Calculated properties

α-cristobalite SiO<sub>2</sub>(101) with 4.9 Q³ silanols/nm², C atom (in C8H17N2Ni; bonded to 2 N and C) of the adsorbed product of the step O-H* + Ni(iPr-amd)2 → O-Ni(iPr-amd)* + HiPr-amd (iPr-amd = N,N'-diisopropylacetamidinato), coverage 0.61 per nm² / r2SCAN+rVV10 (remark: the product may have lower forms) / shortest bond length C-N 1.31 Å / longest bond length C-N 1.35 Å / bond length C-C 1.50 Å / height above the adsorbate-free surface's top heavy atom 2.6 Å
amorphous HfO<sub>2</sub> film on amorphous InGaZnO<sub>4</sub>, O atom (bonded to 1 H at 0.97 Å and 2 Hf at 2.09 to 2.22 Å; bonded to the added H; 6.0 Å into the amorphous HfO2 from the interface) at an O vacancy with added 2 H (charge +4; 5.3 Å into the amorphous HfO2 from the interface) in a stack / PBEsol ΔSCF on HSE06 geometries (remark: atoms' shifts narrowly missed their lab check; one small model of the interface; includes a wider rearrangement of the stack; the passivant doesn't stay bonded at the defect) / core-level O 1s binding-energy shift (relative to the same atom without the defect) 2.07 eV / initial-state part of the O 1s shift (relative to the same atom without the defect) 1.35 eV / final-state (screening) part of the O 1s shift (relative to the same atom without the defect) 0.72 eV
bare Mo(110), band of the bend of CH bonded to two C, Mo and Pt (mixed with the rock of CH3 bonded to C; bend of CH bonded to two C and three Mo; one mode per cell) at the reacting site after the step Pt(MeCp)Me3 → Pt(MeCp)Me2* + Me*, 1.1 nm² cell / rev-vdW-DF2 (remark: not checked against measurements; other bonds also changed, which the equation doesn't show; the product may have lower forms) / infrared intensity (per cell, field normal to the surface) 2.6 km/mol
a free-standing (110) film of 6 cation layers cut from rutile (P42/mnm) GeO2, 2×1 cell, bare, doped with 1 Si for Ge per 36 Å² cell, dopants in the outermost cation layer / LDA on r2SCAN+rVV10 geometries (remark: not checked against measurements) / solution energy (taking up α-cristobalite and giving off rutile GeO2) 0.452 eV per Si / change on doping in the vacuum-level step (face near the dopants minus far face) 0.12 eV